First-principles data

PdCu3As2 (space group P-4m2); MACE-MPA-0 (machine-learned potential); heat of formation: -0.1 eV/atom
BaSnO2 (space group P4/nmm); rev-vdW-DF2; heat of formation: -1.9 eV/atom